First-principles data

Compound	Space group	Method	Bulk elastic modulus [GPa]
TaZn2Al	P4/mmm	r²SCAN	145